Simulation summary

Calculations on K$_{2}$GeAs$_{2}$ (space group Ibam) (biaxial ε$_{∥}$ = +3%, (001) plane) with WC (remark: doubtful) yield a CBM effective mass of 1.03 m_e.
Calculations on Al6P3As2Sb (space group Cm) with DFT-PBEsol (remark: doubtful: it relaxed to a cell whose proportions differ from the given one's by over 8%) yield a CBM effective mass of 0.32 m_e.